formula, symmetry, case, theory, remark, result
ε-FeSi, P213, -, GGA-PBEsol, -, volume per atom 10.7 Å³/atom
Sn5Zn3S7Se, P3m1, -, GGA-PBE, doubtful: the gap is so narrow that the bands may be inverted, CBM effective mass 1.07 m0
FeSi-type RuSi, -, (110)-plane biaxial strain: +0.75%, MACE-MPA-0 (machine-learned potential), -, volume per atom 13.3 Å³/atom
InSbSe3, R3m, on the lattice of BiSbSe3, GGA-PBEsol, -, nearest-neighbor distance averaged over all atoms 2.782 Å; average In-site bond length (3 nearest neighbors) 2.721 Å